Relaxed structures from a DFT study of Si on Pt's site at the 1/2⟨110⟩ 60° dislocation in Pt (Fm-3m)

They can include metastable forms and reference structures, such as a clean host or a free molecule. Learned potentials proposed many of the starting structures, and made any amorphous part.

The defect in the dipole's cell (Pt629Si), relaxed in PBEsol with the first 411 atoms held:
630
Lattice="42.2779 0 -0.6929 1.1936 27.1104 0.6847 0 0 8.3149" pbc="T T T"
Pt 19.886 1.14 -0.294
Pt 40.86 10.074 -0.264
Pt 42.398 12.442 -0.335
Pt 14.929 1.365 -0.198
Pt 28.166 5.28 -0.194
Pt 23.306 5.441 -0.23
Pt 25.012 7.633 -0.173
Pt 39.349 7.726 -0.17
Pt 36.134 9.88 -0.16
Pt 41.211 3.319 -0.053
Pt 33.006 5.25 -0.098
Pt 37.839 5.403 -0.083
Pt 29.799 7.508 -0.136
Pt 34.577 7.553 -0.115
Pt 39.685 1.034 0.012
Pt 36.293 3.096 -0.031
Pt 6.497 8.136 0.16
Pt 19.104 19.406 0.208
Pt 3.283 10.302 0.276
Pt 1.832 7.935 0.397
Pt 19.376 26.111 0.375
Pt 3.902 3.552 0.641
Pt 0.425 5.613 0.55
Pt 2.385 1.282 0.67
Pt 5.384 5.79 0.67
Pt 7.409 1.505 0.841
Pt 42.799 23.824 0.782
Pt 17.409 1.259 1.143
Pt 24.053 3.176 1.091
Pt 40.049 12.33 1.115
Pt 41.607 14.702 1.062
Pt 12.444 1.446 1.191
Pt 19.124 3.394 1.151
Pt 9.064 3.68 1.159
Pt 30.59 5.237 1.244
Pt 25.738 5.352 1.16
Pt 20.866 5.542 1.173
Pt 15.929 5.752 1.247
Pt 27.405 7.556 1.227
Pt 22.625 7.728 1.214
Pt 41.734 7.829 1.162
Pt 38.498 9.97 1.181
Pt 33.849 3.011 1.324
Pt 14.135 3.605 1.255
Pt 35.419 5.313 1.308
Pt 40.266 5.507 1.277
Pt 10.762 5.854 1.346
Pt 32.19 7.507 1.269
Pt 36.963 7.631 1.253
Pt 17.899 7.949 1.26
Pt 13.284 8.148 1.343
Pt 24.306 9.941 1.27
Pt 19.616 10.17 1.302
Pt 37.2 0.908 1.405
Pt 42.171 1.156 1.377
Pt 38.747 3.204 1.353
Pt 8.763 8.133 1.436
Pt 14.958 10.408 1.369
Pt 21.236 12.392 1.36
Pt 16.558 12.638 1.411
Pt 2.049 26.11 1.411
Pt 7.009 26.345 1.436
Pt 10.299 10.499 1.458
Pt 11.866 12.784 1.473
Pt 18.149 14.861 1.467
Pt 13.451 15.044 1.499
Pt 8.742 15.061 1.545
Pt 15.062 17.283 1.539
Pt 10.327 17.362 1.539
Pt 7.154 19.589 1.536
Pt 3.893 21.74 1.505
Pt 8.726 21.892 1.52
Pt 5.439 24.047 1.453
Pt 5.625 10.413 1.583
Pt 7.17 12.741 1.56
Pt 4.032 14.919 1.631
Pt 5.595 17.263 1.58
Pt 2.381 19.417 1.591
Pt 16.719 19.502 1.596
Pt 11.931 19.631 1.558
Pt 13.566 21.857 1.617
Pt 10.327 24.161 1.561
Pt 4.186 8.041 1.68
Pt 0.937 10.184 1.742
Pt 2.468 12.557 1.679
Pt 0.869 17.07 1.684
Pt 18.426 21.693 1.653
Pt 20.14 23.853 1.695
Pt 15.229 24.049 1.711
Pt 11.971 26.372 1.709
Pt 16.908 26.219 1.792
Pt 2.878 5.714 1.933
Pt 1.406 3.435 2.005
Pt 4.893 1.414 2.082
Pt 41.839 25.987 2.124
Pt 6.46 3.672 2.175
Pt 42.273 19.314 2.337
Pt 42.398 12.442 2.437
Pt 19.886 1.14 2.478
Pt 9.943 1.492 2.474
Pt 21.594 3.28 2.498
Pt 23.306 5.441 2.541
Pt 40.859 10.074 2.507
Pt 14.929 1.365 2.573
Pt 16.637 3.508 2.587
Pt 28.166 5.28 2.577
Pt 18.411 5.65 2.59
Pt 8.079 5.824 2.644
Pt 29.799 7.508 2.636
Pt 25.012 7.633 2.599
Pt 39.349 7.726 2.602
Pt 20.252 7.835 2.617
Pt 36.134 9.88 2.612
Pt 36.293 3.096 2.741
Pt 41.211 3.319 2.719
Pt 11.615 3.668 2.662
Pt 33.006 5.25 2.674
Pt 37.839 5.403 2.688
Pt 13.394 5.828 2.683
Pt 34.577 7.553 2.657
Pt 15.576 8.061 2.684
Pt 21.955 10.049 2.667
Pt 17.285 10.295 2.717
Pt 39.685 1.034 2.783
Pt 11.017 8.177 2.773
Pt 12.629 10.482 2.798
Pt 18.898 12.518 2.77
Pt 14.214 12.732 2.826
Pt 2.986 23.939 2.84
Pt 4.534 26.236 2.789
Pt 6.497 8.136 2.932
Pt 7.97 10.47 2.898
Pt 9.519 12.784 2.899
Pt 15.803 14.967 2.87
Pt 11.096 15.078 2.904
Pt 17.423 17.193 2.923
Pt 7.96 17.331 2.938
Pt 12.695 17.344 2.923
Pt 4.767 19.512 2.939
Pt 9.541 19.634 2.925
Pt 1.466 21.637 2.916
Pt 6.312 21.83 2.886
Pt 11.142 21.902 2.95
Pt 7.883 24.131 2.87
Pt 9.486 26.403 2.935
Pt 3.283 10.302 3.048
Pt 4.817 12.664 3.001
Pt 6.387 15.004 2.968
Pt 3.231 17.173 3.01
Pt 19.104 19.406 2.98
Pt 14.325 19.58 2.967
Pt 15.994 21.783 3.035
Pt 12.779 24.121 3.044
Pt 1.679 14.814 3.077
Pt 17.681 23.958 3.103
Pt 19.376 26.111 3.147
Pt 1.832 7.935 3.169
Pt 14.443 26.308 3.173
Pt 0.425 5.613 3.322
Pt 2.385 1.282 3.441
Pt 3.902 3.552 3.412
Pt 5.385 5.79 3.442
Pt 7.409 1.505 3.613
Pt 42.799 23.824 3.553
Pt 41.607 14.702 3.833
Pt 17.409 1.259 3.915
Pt 24.053 3.176 3.863
Pt 19.124 3.394 3.923
Pt 9.064 3.68 3.931
Pt 25.738 5.352 3.931
Pt 20.866 5.543 3.944
Pt 41.734 7.829 3.933
Pt 40.049 12.33 3.886
Pt 12.444 1.446 3.963
Pt 14.135 3.605 4.027
Pt 30.59 5.237 4.016
Pt 40.266 5.507 4.048
Pt 15.929 5.752 4.018
Pt 32.19 7.507 4.04
Pt 27.405 7.556 3.998
Pt 36.963 7.631 4.025
Pt 22.625 7.728 3.986
Pt 17.9 7.949 4.032
Pt 24.306 9.941 4.042
Pt 38.498 9.97 3.953
Pt 42.171 1.156 4.149
Pt 33.849 3.011 4.096
Pt 38.747 3.204 4.125
Pt 35.419 5.313 4.079
Pt 10.763 5.854 4.118
Pt 13.284 8.148 4.114
Pt 19.616 10.17 4.074
Pt 14.958 10.408 4.14
Pt 21.236 12.392 4.132
Pt 37.2 0.908 4.177
Pt 8.763 8.133 4.208
Pt 10.299 10.499 4.23
Pt 16.558 12.638 4.183
Pt 11.866 12.784 4.245
Pt 18.149 14.861 4.239
Pt 5.439 24.047 4.225
Pt 2.049 26.11 4.182
Pt 7.009 26.345 4.208
Pt 7.17 12.741 4.331
Pt 13.451 15.044 4.271
Pt 8.742 15.061 4.316
Pt 15.062 17.283 4.311
Pt 10.327 17.362 4.311
Pt 7.153 19.589 4.308
Pt 11.931 19.631 4.33
Pt 3.893 21.74 4.277
Pt 8.726 21.892 4.292
Pt 10.327 24.161 4.332
Pt 5.625 10.413 4.355
Pt 2.468 12.557 4.45
Pt 4.032 14.919 4.403
Pt 5.595 17.263 4.352
Pt 2.381 19.417 4.362
Pt 16.719 19.502 4.367
Pt 18.426 21.693 4.425
Pt 13.566 21.857 4.389
Pt 4.186 8.041 4.452
Pt 0.937 10.184 4.514
Pt 0.869 17.07 4.456
Pt 20.14 23.853 4.467
Pt 15.229 24.049 4.482
Pt 11.971 26.372 4.48
Pt 16.908 26.219 4.564
Pt 2.878 5.714 4.705
Pt 1.406 3.435 4.777
Pt 4.894 1.414 4.854
Pt 6.46 3.672 4.947
Pt 41.839 25.987 4.895
Pt 42.273 19.314 5.109
Pt 19.886 1.14 5.25
Pt 9.943 1.492 5.246
Pt 42.398 12.442 5.208
Pt 14.929 1.365 5.345
Pt 21.594 3.28 5.27
Pt 28.166 5.28 5.349
Pt 23.306 5.441 5.313
Pt 40.859 10.074 5.279
Pt 16.638 3.508 5.359
Pt 11.615 3.668 5.433
Pt 33.006 5.25 5.445
Pt 18.412 5.65 5.362
Pt 8.079 5.824 5.416
Pt 29.799 7.508 5.408
Pt 25.012 7.633 5.37
Pt 34.577 7.553 5.428
Pt 39.349 7.726 5.373
Pt 20.252 7.835 5.389
Pt 36.134 9.88 5.384
Pt 21.955 10.049 5.439
Pt 36.293 3.096 5.513
Pt 41.211 3.319 5.491
Pt 37.839 5.403 5.46
Pt 13.394 5.828 5.455
Pt 15.576 8.061 5.456
Pt 11.017 8.177 5.545
Pt 17.285 10.295 5.489
Pt 18.898 12.518 5.542
Pt 39.685 1.034 5.555
Pt 12.629 10.482 5.569
Pt 14.214 12.732 5.597
Pt 15.803 14.967 5.641
Pt 2.986 23.939 5.612
Pt 7.883 24.131 5.642
Pt 4.534 26.236 5.56
Pt 6.497 8.136 5.703
Pt 7.97 10.47 5.67
Pt 9.519 12.784 5.67
Pt 6.387 15.004 5.739
Pt 11.096 15.078 5.675
Pt 17.423 17.193 5.695
Pt 7.96 17.331 5.71
Pt 12.695 17.344 5.695
Pt 4.767 19.512 5.711
Pt 9.541 19.634 5.697
Pt 14.325 19.58 5.739
Pt 1.465 21.637 5.688
Pt 6.312 21.83 5.658
Pt 11.142 21.902 5.722
Pt 9.486 26.403 5.706
Pt 3.283 10.302 5.819
Pt 4.817 12.664 5.772
Pt 1.679 14.814 5.848
Pt 3.231 17.173 5.782
Pt 19.104 19.406 5.751
Pt 15.994 21.783 5.807
Pt 12.779 24.121 5.815
Pt 1.832 7.935 5.94
Pt 17.68 23.958 5.875
Pt 19.376 26.111 5.919
Pt 14.443 26.308 5.944
Pt 0.425 5.613 6.093
Pt 2.385 1.282 6.213
Pt 3.902 3.552 6.184
Pt 5.385 5.79 6.213
Pt 42.799 23.824 6.325
Pt 7.409 1.505 6.384
Pt 24.053 3.176 6.634
Pt 41.607 14.702 6.605
Pt 17.409 1.259 6.687
Pt 12.444 1.446 6.735
Pt 19.124 3.394 6.695
Pt 9.064 3.68 6.702
Pt 25.738 5.352 6.703
Pt 20.866 5.543 6.716
Pt 41.734 7.829 6.705
Pt 38.498 9.97 6.725
Pt 40.049 12.33 6.658
Pt 14.135 3.605 6.798
Pt 30.59 5.237 6.788
Pt 40.266 5.507 6.82
Pt 15.929 5.752 6.79
Pt 32.19 7.507 6.812
Pt 27.405 7.556 6.77
Pt 36.963 7.631 6.797
Pt 22.625 7.728 6.758
Pt 17.9 7.949 6.803
Pt 24.306 9.941 6.814
Pt 19.616 10.17 6.846
Pt 37.2 0.908 6.948
Pt 42.171 1.156 6.921
Pt 33.849 3.011 6.867
Pt 38.747 3.204 6.897
Pt 35.419 5.313 6.851
Pt 10.762 5.854 6.889
Pt 13.284 8.148 6.886
Pt 14.958 10.408 6.912
Pt 21.236 12.392 6.904
Pt 8.763 8.133 6.98
Pt 10.299 10.499 7.002
Pt 16.558 12.638 6.954
Pt 11.866 12.784 7.017
Pt 18.149 14.861 7.011
Pt 13.451 15.044 7.042
Pt 3.893 21.74 7.048
Pt 5.439 24.047 6.996
Pt 2.049 26.11 6.954
Pt 7.009 26.345 6.979
Pt 5.625 10.413 7.126
Pt 7.17 12.741 7.103
Pt 8.742 15.061 7.088
Pt 5.595 17.263 7.123
Pt 15.062 17.283 7.083
Pt 10.327 17.362 7.083
Pt 2.381 19.417 7.134
Pt 16.719 19.502 7.139
Pt 7.153 19.589 7.08
Pt 11.931 19.631 7.101
Pt 8.726 21.892 7.063
Pt 10.327 24.161 7.104
Pt 4.186 8.041 7.224
Pt 2.468 12.557 7.222
Pt 4.032 14.919 7.174
Pt 0.869 17.07 7.227
Pt 18.426 21.693 7.196
Pt 13.566 21.857 7.16
Pt 20.14 23.853 7.239
Pt 0.937 10.184 7.286
Pt 15.229 24.049 7.254
Pt 16.908 26.219 7.336
Pt 11.971 26.372 7.252
Pt 1.406 3.435 7.549
Pt 2.878 5.714 7.477
Pt 4.893 1.414 7.625
Pt 6.46 3.672 7.718
Pt 41.839 25.987 7.667
Pt 42.273 19.314 7.88
Pt 9.943 1.492 8.018
Pt 21.594 3.28 8.042
Pt 16.637 3.508 8.131
Pt 18.411 5.65 8.134
Pt 11.615 3.668 8.205
Pt 8.079 5.824 8.187
Pt 13.393 5.828 8.227
Pt 20.252 7.835 8.16
Pt 15.576 8.061 8.227
Pt 21.955 10.049 8.211
Pt 11.017 8.177 8.317
Pt 17.285 10.295 8.261
Pt 12.629 10.482 8.341
Pt 18.898 12.518 8.314
Pt 4.533 26.236 8.332
Pt 7.97 10.47 8.442
Pt 14.214 12.732 8.369
Pt 9.519 12.784 8.442
Pt 15.803 14.967 8.413
Pt 11.096 15.078 8.447
Pt 6.312 21.83 8.429
Pt 2.986 23.939 8.384
Pt 7.883 24.131 8.414
Pt 4.817 12.664 8.544
Pt 6.387 15.004 8.511
Pt 17.423 17.193 8.467
Pt 7.96 17.331 8.482
Pt 12.695 17.344 8.467
Pt 4.767 19.512 8.483
Pt 9.541 19.634 8.468
Pt 14.325 19.58 8.511
Pt 1.465 21.637 8.46
Pt 11.142 21.902 8.493
Pt 9.485 26.403 8.478
Pt 1.679 14.814 8.62
Pt 3.231 17.173 8.554
Pt 15.994 21.783 8.578
Pt 17.68 23.958 8.647
Pt 12.779 24.121 8.587
Pt 14.443 26.308 8.716
Pt 24.829 0.917 -0.365
Pt 29.767 0.758 -0.272
Pt 26.508 3.084 -0.281
Pt 39.258 14.59 -0.261
Pt 37.697 12.228 -0.213
Pt 31.407 2.976 -0.135
Pt 31.403 9.783 -0.119
Pt 26.668 9.853 -0.117
Pt 28.281 12.101 -0.078
Pt 32.987 12.089 -0.128
Pt 29.869 14.38 -0.059
Pt 34.559 14.407 -0.148
Pt 34.723 0.799 -0.012
Pt 23.578 12.273 -0.045
Pt 25.171 14.5 0.011
Pt 32.876 19.04 -0.043
Pt 20.492 14.741 0.061
Pt 26.778 16.736 0.053
Pt 22.118 16.965 0.119
Pt 28.508 19.001 0.06
Pt 31.008 21.229 0.078
Pt 23.843 19.183 0.159
Pt 25.796 21.379 0.184
Pt 20.866 21.589 0.25
Pt 27.594 23.538 0.188
Pt 32.675 23.446 0.274
Pt 22.611 23.739 0.271
Pt 29.299 25.68 0.25
Pt 24.327 25.877 0.281
Pt 34.326 25.636 0.591
Pt 36.356 21.348 0.77
Pt 37.835 23.593 0.784
Pt 39.349 25.864 0.753
Pt 41.306 21.53 0.871
Pt 27.297 0.824 1.036
Pt 22.36 1.023 1.047
Pt 39.89 19.21 1.011
Pt 38.439 16.849 1.136
Pt 28.958 3.013 1.159
Pt 35.342 12.139 1.22
Pt 36.909 14.486 1.186
Pt 35.208 19.005 1.236
Pt 32.246 0.732 1.266
Pt 29.034 9.795 1.269
Pt 33.769 9.81 1.252
Pt 30.634 12.064 1.284
Pt 25.925 12.169 1.323
Pt 32.211 14.359 1.28
Pt 33.747 16.677 1.269
Pt 27.514 14.404 1.365
Pt 22.831 14.617 1.424
Pt 29.097 16.647 1.393
Pt 30.698 18.932 1.425
Pt 24.447 16.843 1.477
Pt 19.775 17.084 1.526
Pt 26.163 19.07 1.513
Pt 28.339 21.302 1.527
Pt 21.483 19.296 1.576
Pt 33.68 21.315 1.587
Pt 23.32 21.48 1.604
Pt 30.117 23.447 1.552
Pt 25.093 23.628 1.612
Pt 26.808 25.773 1.631
Pt 31.788 25.63 1.733
Pt 21.849 25.994 1.715
Pt 35.279 23.47 2.033
Pt 36.836 25.73 2.115
Pt 40.325 23.71 2.188
Pt 38.852 21.431 2.261
Pt 24.829 0.917 2.407
Pt 40.789 16.962 2.444
Pt 29.766 0.756 2.5
Pt 26.507 3.085 2.491
Pt 39.259 14.591 2.51
Pt 37.533 19.105 2.49
Pt 31.407 2.976 2.637
Pt 32.989 12.068 2.644
Pt 37.696 12.227 2.558
Pt 34.557 14.4 2.622
Pt 36.092 16.738 2.6
Pt 31.401 9.774 2.653
Pt 26.667 9.853 2.654
Pt 28.277 12.092 2.693
Pt 23.578 12.274 2.727
Pt 29.863 14.34 2.714
Pt 31.433 16.607 2.714
Pt 32.964 18.995 2.749
Pt 34.719 0.795 2.76
Pt 25.17 14.501 2.783
Pt 20.492 14.742 2.833
Pt 26.769 16.733 2.829
Pt 22.118 16.964 2.893
Pt 28.446 18.975 2.852
Pt 23.841 19.184 2.941
Pt 30.98 21.252 2.861
Pt 25.789 21.375 2.951
Pt 20.864 21.588 3.02
Pt 27.591 23.526 2.951
Pt 22.608 23.739 3.042
Pt 29.292 25.681 3.024
Pt 32.656 23.436 3.052
Pt 24.325 25.877 3.053
Pt 34.31 25.626 3.362
Pt 36.347 21.342 3.542
Pt 39.343 25.862 3.524
Pt 41.306 21.53 3.641
Pt 37.824 23.59 3.557
Pt 27.296 0.822 3.807
Pt 22.359 1.023 3.819
Pt 39.891 19.209 3.783
Pt 28.957 3.013 3.931
Pt 38.439 16.847 3.907
Pt 32.242 0.729 4.037
Pt 29.034 9.794 4.043
Pt 33.769 9.808 4.027
Pt 35.342 12.139 3.993
Pt 36.908 14.485 3.955
Pt 35.205 19.003 4.039
Pt 30.632 12.056 4.061
Pt 25.926 12.171 4.096
Pt 32.215 14.339 4.054
Pt 27.514 14.409 4.14
Pt 33.75 16.678 4.059
Pt 30.721 18.892 4.127
Pt 22.832 14.62 4.195
Pt 29.097 16.65 4.165
Pt 24.456 16.851 4.254
Pt 19.776 17.085 4.298
Pt 26.209 19.084 4.31
Pt 21.484 19.297 4.349
Pt 28.295 21.291 4.289
Pt 30.095 23.424 4.333
Pt 33.657 21.29 4.351
Pt 23.312 21.481 4.376
Pt 25.088 23.627 4.381
Pt 26.805 25.772 4.401
Pt 31.777 25.622 4.505
Pt 21.848 25.994 4.487
Pt 35.255 23.459 4.805
Pt 36.826 25.725 4.885
Pt 38.856 21.429 5.031
Pt 40.324 23.709 4.958
Pt 24.829 0.917 5.178
Pt 40.789 16.961 5.215
Pt 29.764 0.755 5.271
Pt 26.508 3.084 5.262
Pt 37.696 12.228 5.33
Pt 39.258 14.59 5.282
Pt 37.533 19.105 5.263
Pt 31.406 2.975 5.408
Pt 31.402 9.779 5.427
Pt 26.667 9.853 5.426
Pt 32.987 12.081 5.42
Pt 34.557 14.404 5.394
Pt 36.1 16.739 5.371
Pt 34.718 0.794 5.53
Pt 28.279 12.099 5.466
Pt 23.577 12.274 5.498
Pt 29.867 14.364 5.487
Pt 31.429 16.657 5.501
Pt 25.171 14.504 5.554
Pt 20.492 14.742 5.604
Pt 26.791 16.751 5.602
Pt 32.827 19.028 5.606
Pt 22.122 16.967 5.664
Pt 28.637 19.033 5.698
Pt 23.853 19.187 5.709
Pt 30.936 21.157 5.651
Pt 25.782 21.384 5.725
Pt 27.585 23.534 5.72
Pt 20.863 21.589 5.793
Pt 32.632 23.415 5.815
Pt 22.609 23.739 5.815
Pt 29.293 25.674 5.795
Pt 24.325 25.877 5.825
Pt 34.307 25.625 6.131
Pt 36.364 21.347 6.309
Pt 37.834 23.594 6.325
Pt 39.347 25.864 6.294
Pt 41.307 21.531 6.413
Pt 27.298 0.823 6.579
Pt 22.36 1.023 6.591
Pt 39.893 19.21 6.556
Pt 28.957 3.013 6.702
Pt 36.909 14.486 6.728
Pt 38.442 16.848 6.68
Pt 32.245 0.731 6.808
Pt 29.035 9.798 6.814
Pt 33.769 9.813 6.798
Pt 30.633 12.074 6.832
Pt 35.342 12.142 6.765
Pt 32.209 14.378 6.832
Pt 33.762 16.681 6.82
Pt 35.187 19.014 6.781
Pt 25.924 12.166 6.867
Pt 27.512 14.406 6.909
Pt 29.111 16.679 6.932
Pt 22.832 14.618 6.966
Pt 24.456 16.847 7.02
Pt 19.776 17.084 7.069
Pt 26.205 19.08 7.05
Si 30.702 19.075 7.059
Pt 21.483 19.297 7.119
Pt 28.292 21.341 7.081
Pt 33.709 21.332 7.129
Pt 23.316 21.482 7.148
Pt 30.12 23.432 7.097
Pt 25.094 23.628 7.156
Pt 26.808 25.774 7.174
Pt 31.786 25.626 7.275
Pt 21.849 25.994 7.259
Pt 35.291 23.48 7.574
Pt 40.327 23.709 7.731
Pt 36.842 25.733 7.656
Pt 38.856 21.429 7.804
Pt 40.79 16.961 7.988
Pt 37.524 19.109 8.028
Pt 36.099 16.741 8.142
Pt 31.416 16.719 8.228
